Calculated properties

Task: estimate the DFT-r2SCAN result for orthorhombic Ga5MnV(100) [No. 65].
Answer: specific surface energy 1.17 J/m²